orthorhombic CsI4MgRb (space group Cmcm) by WC (remark: doubtful: it includes the strain energy of another functional's geometry) => ΔE relative to the I4mm configuration 0.350 meV/atom